First-principles data

crystal; system; functional; BE(Mo 3d5/2) relative to the Fermi edge with single-line experimental calibration [eV]; Mo 3d5/2 CLS relative to the substrate component [eV]; initial-state contribution to the Mo 3d5/2 core-level shift relative to the substrate peak [eV]; screening component of the substrate-referenced molybdenum 3d5/2 binding-energy shift [eV]
pristine Mo(110); "surface Mo atom (bonded to 10 Mo, and to O of the adsorbate; 0.1 Å above the adsorbate-free surface's top heavy atom; one of 3 alike) beside intact adsorbed acetic acid, adsorbed at an areal density of 0.89/nm²"; r²SCAN ΔSCF on r²SCAN+rVV10 geometries; 227.85; -0.04; 0.09; -0.13